Formula	Symmetry	Case	Functional	Remark	Result
As2Se3	C2/m	Nb on As's site, on the 4i site with 6 Se neighbours at a mean 2.68 Å	DFT-HSE06	this method missed its lab check	highest stable charge 2 e
fluorinated (10-10) facet of wurtzite-phase ZnO carrying 11.9 F per square nanometre	-	ligand transfer F* + HfCl4 → Cl* + HfFCl3, which hands Cl to a top Zn atom (originally bonded to 4 F and 1 O), 1.34 nm² cell	r²SCAN+rVV10	the saddle may be that of another motion; the surface is metastable, as it has a lower form	Bader charge of the reacting F atom at the transition state -0.79 e; Bader charge of the reacting Hf atom at the transition state 2.55 e; Bader charge of the reacting Cl atom at the transition state -0.61 e